Computed values

Within DD-PBE0 on HSE06 geometries, C on O's site next to Sr on Zr's site in monoclinic ZrO2 (space group P21/c) (charge +1, spin 1/2, on the O site with 3 Zr at a mean 2.09 Å, about C1 symmetry, nucleus: Zr with 7 O at 2.02 to 2.42 Å and 1 C at 2.77 Å, 2.77 Å from the atom with the most spin) (remark: this charge is never the stable one; the isotropic part is numerically unsure by about 3 MHz; the isotropic part lacks core polarization) is found to have an isotropic ⁹¹Zr hyperfine coupling a of 6.29 MHz.

Y on the Hf site (Y_Hf) in ordered Hf0.5Zr0.5O2 (space group #7) (polar orthorhombic phase, Hf and Zr in alternate (001) planes, charge 0, spin 1/2, about C1 symmetry, nucleus: Zr with 7 O at 2.03 to 2.29 Å, 2.29 Å from the atom with the most spin) was studied in DD-PBE0 on HSE06 geometries (remark: a lower, rearranged state exists; the defect's images may have set the spin's place; the isotropic part is numerically unsure by about 3 MHz; the isotropic part lacks core polarization), where its isotropic ⁹¹Zr hyperfine coupling a equals 4.32 MHz.

A vacancy on the O sublattice (V_O) in ZrSiO4 (space group #141) (charge +1, spin 1/2, about Cs symmetry, nucleus: Zr with 7 O at 2.08 to 2.23 Å, 3.13 Å from the atom with the most spin) was studied in PBEsol on HSE06 geometries (remark: this charge is never the stable one; the isotropic part is numerically unsure by about 3 MHz; the isotropic part lacks core polarization), where its isotropic ⁹¹Zr hyperfine coupling a equals 3.47 MHz.